{"compound": "Ca4SSe3", "space_group": "P4/mmm", "method": "TM", "theoretical smallest direct gap [eV]": 2.157}
{"compound": "RuTi2Hf", "space_group": "P4/mmm", "method": "TM", "density of states within about 0.2 eV of the Fermi level [states/eV per atom]": 1.059, "mean Fermi velocity [10⁵ m/s]": 3.055}
{"compound": "GaAuSTe", "space_group": "Cc", "method": "HSE06", "transverse speed of sound in a polycrystal [km/s]": 1.421, "elastic Debye temperature [K]": 156.6}
{"compound": "lead hafnium oxide", "space_group": "R3m", "method": "HSE06", "remark": "doubtful: two programs disagree under PBEsol", "shortest distance from Pb to its first shell of neighbours [Å]": 2.432, "longest distance from Pb to its first shell of neighbours [Å]": 2.432}
{"compound": "AgCu2Ru", "space_group": "F-43m", "method": "LDA+SOC", "magnetic moment [μB/atom]": 0.29}
{"compound": "TlNaS2", "space_group": "R-3m", "method": "r2SCAN", "mean lattice thermal conductivity at 300 K [W/(m K)]": 1.406, "lattice thermal conductivity across the c axis at 300 K [W/(m K)]": 1.614, "lattice thermal conductivity along the c axis at 300 K [W/(m K)]": 0.990, "mean lattice thermal conductivity at 300 K with a single isotope of each element [W/(m K)]": 1.407}
{"compound": "cubic YbCsCl3", "system": "uniaxial strain ∥ [110]: +0.8%", "method": "PBEsol", "remark": "doubtful", "mean electronic relative permittivity": 2.911, "long-wavelength refractive index (mean over directions)": 1.706}
{"compound": "InSc4GaN6", "space_group": "P3m1", "method": "PBEsol", "theoretical band gap [eV]": 0.40}
{"compound": "ZnMn4SSeTe3", "space_group": "Cm", "method": "r2SCAN", "remark": "not the ground state", "formation energy [eV/atom]": -0.68}
{"compound": "strontium hexafluoroplumbate(IV)", "space_group": "R-3m", "system": "keeping the SrGeF6 lattice", "method": "RS-DDH", "theoretical band gap [eV]": 7.44}
{"compound": "Na6K3As2P", "space_group": "Immm", "method": "PBEsol", "volume [Å³/atom]": 24.1}
{"compound": "AlHgSc2", "space_group": "P4/mmm", "method": "PBEsol", "density of states within about 0.4 eV of the Fermi level [states/eV per atom]": 0.744, "highest zone-centre vibration of the computed cell [cm⁻¹]": 290.6}